formula & system & method & remark & shortest ruthenium-tungsten distance [Å] & closest Ru-Ru approach [Å] & QTAIM (Bader) atomic charge of the Ru solute [e] & dilation normal to the GB plane relative to the clean GB [Å] \\
\hline
Ru at the Σ3 symmetric tilt GB (coherent twin, plane (112), axis [1$\bar{1}$0]) in bcc W & substitutional (W replaced), solute loading 8.13 atoms per nm² & r²SCAN & the solute changed the boundary's structure & 2.64 & 2.74 & -0.56 & -0.16 \\